[PBEsol] Co4MnVS8 (space group R3m, No. 160) (remark: doubtful): ΔHf = -0.59 eV/atom
[r2SCAN+D3(BJ)] BAl3P3As (space group P3m1, No. 156): ΔHf = -0.39 eV/atom
[r2SCAN] AuAgPd2In2 (space group P3m1, No. 156): ΔHf = -0.34 eV/atom
[PBEsol] MgZn3STe3 (space group R3m, No. 160): ΔHf = -0.53 eV/atom
[HSE06] Mo5Ru3Ni2 (space group Cm, No. 8): ΔHf = 0.20 eV/atom
[MACE-MPA-0 (machine-learned potential)] MnPd6In (space group Cmcm): ΔHf = -0.34 eV/atom
[r2SCAN] YMnSb2 (space group P4/nmm, No. 129): ΔHf = -0.73 eV/atom
[PBEsol] V2MoAl (space group P42/mmc): ΔHf = -0.17 eV/atom
[r2SCAN] FePt3Ni2 (space group Cmmm, No. 65): ΔHf = -0.25 eV/atom
[PBEsol] Hf3NiCo2 (space group P-3m1, No. 164): ΔHf = -0.40 eV/atom
[PBEsol] MgCdRh8Zn4Sn2 (space group I4/mmm, No. 139): ΔHf = -0.45 eV/atom
[BEEF-vdW] MgHfNi4 (space group F-43m, No. 216): ΔHf = -0.40 eV/atom